DFT results

Formula; Method; Work of separation [J/m²]; Shortest distance across [Å]; Interface dipole [eV]
Cmc21 Y3GaO6(110) on Pmc21 InGaN2(110) [wurtzite (10-10)]; r2SCAN+rVV10; 2.21; 1.96; -1.09